Calculated properties

Task: estimate the DFT (r2SCAN) result for the (010) surface of Na4SnO3 (Cc).
Answer: surface energy 0.55 J/m^2

Q: What does DFT (r2SCAN) give for Er2Pd3Ga5 (Cmc2_1, no. 36) (remark: 4f levels left out)?
A: The computed bandgap is 0.00 eV.

Q: What does DFT (r2SCAN) give for the (210) face of A15 Mo3Os?
A: The vacuum work function is 4.48 eV.

Task: estimate the r2SCAN+rVV10 result for ordered Mg0.2Zn0.8Te (I-4, no. 82) (temperature: 300).
Answer: largest principal value of the r2SCAN BTE lattice thermal conductivity tensor at 300 K 14.82 W m-1 K-1, isotopically pure average lattice thermal conductivity at 300 K (r2SCAN, BTE) 14.98 W m-1 K-1, four-phonon contribution to the total scattering rate of heat-carrying phonons at 300 K (BTE, r2SCAN) 20.6 %, thermal-conductivity-weighted median phonon mean free path at 300 K from r2SCAN BTE calculations 491.8 nm, aa component of the lattice thermal conductivity tensor at 300 K (BTE with r2SCAN force constants) 14.82 W m-1 K-1 and lattice thermal cond. κ_latt ∥ b (T = 300 K, r2SCAN, Boltzmann eq.) 14.82 W m-1 K-1

Task: estimate the DFT (r2SCAN) result for NaTl-type NaIn.
Answer: density 4.68 g/cm^3, energy above the convex hull of competing phases -7 meV atom⁻¹, cohesive energy (E_coh) 2.00 eV per atom and density of states at the Fermi level 0.14 per eV per atom
Measurements on it find a density of 4.7 g/cm³ (B32).

Task: estimate the hybrid DFT (HSE06) result for Ag2CdGeSe4 (Pc, no. 7) (carriers: electrons).
Answer: HSE06 electron effective mass along the lightest direction 0.12 mₑ, m_e* (HSE06, heaviest direction) 0.13 mₑ, assured m*_DOS,e (HSE06) 0.12 mₑ, HSE06 conduction-band complexity factor 0.9, assured electron complexity factor (HSE06) 0.9 and smallest HSE06-calculated vertical energy difference between the electron band and the next band near the CB edge 1.09 eV

Task: estimate the a calculation of effective masses (r2SCAN on HSE06's structure, without spin-orbit coupling) result for Hf(CN2)2 (Pbcn, no. 60).
Answer: abs(E_c↑ − E_c↓) 0.00 eV, vertical energy gap from the conduction band edge to the next band up 0.46 eV, minimum VB1–VB2 splitting over states near the VBM 0.06 eV, hole effective mass in the lightest direction 0.65 mₑ, maximum eigenvalue of the hole effective-mass tensor 6.41 mₑ and splitting between the spin-up and spin-down valence band maxima 0.00 eV

Q: What does DFT (r2SCAN) give for stannite-type Cu2CdSiTe4?
A: The lowest zone-centre optical mode frequency is 45 cm⁻¹ and the highest Γ-point phonon frequency without LO–TO splitting is 350 cm⁻¹.

Q: What does Boltzmann equation in r2SCAN give for Rb2SiS3 (C2/m, no. 12)?
A: The relative coherence contribution to the lattice thermal conductivity at 300 K (BTE, r2SCAN) is 22.41 %, the r2SCAN Boltzmann-transport lattice thermal conductivity anisotropy (highest/lowest direction) at 300 K is 1.38, the lattice thermal conductivity along the least conductive direction at 300 K (BTE, r2SCAN) is 0.54 W m-1 K-1, the mean relative phonon linewidth at 300 K (BTE, r2SCAN) is 6.38 % and the mean phonon thermal conductivity at 300 K calculated with the r2SCAN functional is 0.643 W m-1 K-1.

Q: What does DFT (r2SCAN) give for NaInS2 (R-3m, no. 166)?
A: The computed bandgap is 2.31 eV.
In the lab, NaInS2 (R-3m) shows a band gap of 2.3 eV.

Task: estimate the r2SCAN+rVV10 result for MgBePb2As4 (I-4, no. 82) (remark: without scattering by electrons).
Answer: aa component of the lattice thermal conductivity tensor at 300 K (BTE with r2SCAN force constants) 8.51 W m-1 K-1, lattice thermal cond. κ_latt ∥ b (T = 300 K, r2SCAN, Boltzmann eq.) 8.51 W m-1 K-1, κ_L along c at 300 K (r2SCAN-BTE) 7.57 W m-1 K-1, isotopically pure average lattice thermal conductivity at 300 K (r2SCAN, BTE) 8.23 W m-1 K-1 and largest principal value of the r2SCAN BTE lattice thermal conductivity tensor at 300 K 8.51 W m-1 K-1

Task: estimate the DFT (r2SCAN) result for CaLaMnNbO6 (Pc, no. 7).
Answer: highest Γ-point phonon frequency without LO–TO splitting 713 cm⁻¹, fraction of the total IR intensity in the strongest line 10 %, I_IR of the most intense line 1141 km/mol per formula unit and total IR intensity per unit volume 92.31 km/mol per Å³